First-principles data

According to PBEsol, TiPtSi in F-43m (remark: without LO-TO splitting) has a top zone-centre optical mode of 295 cm-1.

At the MEAM (force field) level, B2 PdCu in Pm-3m (+2.4% biaxial strain in the (001) plane) (remark: without LO-TO splitting) shows a top zone-centre optical mode of 176 cm-1.